Task: estimate the r2SCAN result for the (101) surface of Sc2Au (space group Pnma).
Answer: specific surface energy 1.52 J m⁻²